Simulation summary

RPBE predicts that Si substituting for Ni at the Σ5 (210)[001] symmetric tilt grain boundary in NiAl with the CsCl structure (solute concentration at the boundary of 1 atom/0.73 nm²) (remark: not checked against measurements) has a solute segregation energy to the energetically preferred site from a substitutional site in bulk NiAl (negative if bound) of -1.18 eV.